According to Boltzmann transport at a constant relaxation time (r2SCAN's bands fitted to HSE06's, with spin-orbit coupling), BiGeTe3 [Cmc21] (temperature: 900, bands: hse06, doping: 20) has a thermopower at 900 K for hole doping of 10²⁰ cm⁻³ within the constant scattering time approximation of 187 μV/K, a hole conductivity effective mass m*_c (p = 10²⁰ cm⁻³, T = 900 K) of 0.70 m0, a p-type Fermi surface complexity factor N_v*K* at 10²⁰ cm⁻³ and 900 K of 0.9, a p-type PF_max (900 K, τ = 10 fs) of 15.8 μW/(cm K²), a doping-optimized p-type power factor along the most favorable axis at 900 K for a 10 fs scattering time of 20.2 μW/(cm K²) and a best-to-worst-axis S²σ ratio at 900 K, at the hole concentration that maximizes the best-axis S²σ of 2.5.